DFT results

1. orthorhombic Pt8In2P (Cmmm): optB88-vdW density of electronic states g(E) within roughly 0.4 eV on either side of the Fermi level 0.463 states/eV per atom
2. kotulskite (palladium monotelluride) (P6_3/mmc): r2SCAN density of electronic states g(E) within roughly 0.4 eV on either side of the Fermi level 0.501 states/eV per atom
3. tetragonal Hf2Ir2Co2InGa (P-4m2), Pb substitutional on In, 1 in 4: GAM density of electronic states g(E) within roughly 0.4 eV on either side of the Fermi level 0.416 states/eV per atom, spin polarisation of the electronic states near the Fermi level 40.23 %, net spin magnetic moment per cell 9.085 Bohr magnetons, largest on-site spin moment 1.190 Bohr magnetons
4. rhombohedral Ca2PdAl3 (R-3m), neutral Ca vacancy, 24-atom cell: PBEsol density of electronic states g(E) within roughly 0.4 eV on either side of the Fermi level 0.486 states/eV per atom
5. tetragonal Rh3In (I4/mmm), Zn substitutional on In, 1 in 8: HSE06 density of electronic states g(E) within roughly 0.4 eV on either side of the Fermi level 0.533 states/eV per atom
6. NiAs-type PtSn (P63/mmc), Fe substituting for Pt, 1 in 16: OFR2 density of electronic states g(E) within roughly 0.4 eV on either side of the Fermi level 0.381 states/eV per atom, spin polarisation of the electronic states near the Fermi level -4.41 %, largest on-site spin moment 2.353 Bohr magnetons
7. D019 Fe3Ga (P6_3/mmc), Li substitutional on Ga, 1 in 6: HSE06 density of electronic states g(E) within roughly 0.4 eV on either side of the Fermi level 0.365 states/eV per atom, spin polarisation of the electronic states near the Fermi level -44.94 %, net spin magnetic moment per cell 49.83 Bohr magnetons, largest on-site spin moment 2.962 Bohr magnetons
8. trigonal Zr2TaNbTe8 (P-3m1): r2SCAN density of electronic states g(E) within roughly 0.4 eV on either side of the Fermi level 0.463 states/eV per atom
9. cubic Hf2RuRh (Fm-3m), neutral H interstitial, 32-atom cell: HSE12s density of electronic states g(E) within roughly 0.4 eV on either side of the Fermi level 0.585 states/eV per atom
10. orthorhombic Hf2ZrRhAu2Al3 (Amm2): HSE12s density of electronic states g(E) within roughly 0.4 eV on either side of the Fermi level 0.403 states/eV per atom
11. triclinic NbW3Al2N6 (P1), neutral N vacancy (site 4 of 4), 36-atom cell: r2SCAN density of electronic states g(E) within roughly 0.4 eV on either side of the Fermi level 0.277 states/eV per atom
12. tetragonal Ti4WRu3 (P4/mmm), Zr substitutional on Ti (8-fold site), 1 in 16: PBEsol density of electronic states g(E) within roughly 0.4 eV on either side of the Fermi level 0.556 states/eV per atom
13. hexagonal HfPdZn4 (P6/mmm), Li substitutional on Zn, 1 in 24: r2SCAN+D3(BJ)+SOC density of electronic states g(E) within roughly 0.4 eV on either side of the Fermi level 0.317 states/eV per atom
14. monoclinic ordered Sn0.4375Si0.0625Ge0.5 (Cm), neutral Ge vacancy (site 5 of 8), 48-atom cell: LDA (remark: doubtful: a label or description may not fit the structure that was computed) density of electronic states g(E) within roughly 0.4 eV on either side of the Fermi level 0.196 states/eV per atom
15. monoclinic Ba3RuPd4Au4 (P2): HISS+SOC density of electronic states g(E) within roughly 0.4 eV on either side of the Fermi level 0.295 states/eV per atom
16. tetragonal VCoPt14 (P4/mmm): PBEsol density of electronic states g(E) within roughly 0.4 eV on either side of the Fermi level 1.234 states/eV per atom, spin polarisation of the electronic states near the Fermi level -8.95 %, largest on-site spin moment 2.046 Bohr magnetons
17. orthorhombic Sc2WBiO8 (Cmmm), N substitutional on O (next to 2 Sc and 1 W), 1 in 16: r2SCAN density of electronic states g(E) within roughly 0.4 eV on either side of the Fermi level 0.096 states/eV per atom
18. hcp Ru (P63/mmc), Ga substituting for Ru, 1 in 36: LDA density of electronic states g(E) within roughly 0.4 eV on either side of the Fermi level 0.838 states/eV per atom
19. monoclinic NbWAl6 (C2/m), neutral C interstitial, 24-atom cell: PBEsol density of electronic states g(E) within roughly 0.4 eV on either side of the Fermi level 0.379 states/eV per atom
20. trigonal CoAl11 (P-3m1), Ga substitutional on Co, 1 in 4: PBEsol density of electronic states g(E) within roughly 0.4 eV on either side of the Fermi level 0.458 states/eV per atom, spin polarisation of the electronic states near the Fermi level -2.16 %, largest on-site spin moment 0.314 Bohr magnetons
21. rhombohedral HfRe3S4Te4 (R3m): optB86b-vdW density of electronic states g(E) within roughly 0.4 eV on either side of the Fermi level 0.465 states/eV per atom
22. tetragonal Ti2Rh (I4/mmm), Nb substitutional on Ti, 5.56% Nb: PBEsol density of electronic states g(E) within roughly 0.4 eV on either side of the Fermi level 0.623 states/eV per atom
23. monoclinic Sc5BiTe4 (C2/m), P substitutional on Te (site 1 of 2), 1 in 12: PBEsol density of electronic states g(E) within roughly 0.4 eV on either side of the Fermi level 0.599 states/eV per atom
24. tetragonal NiIn5 (I4/mcm): r2SCAN+SOC density of electronic states g(E) within roughly 0.4 eV on either side of the Fermi level 0.315 states/eV per atom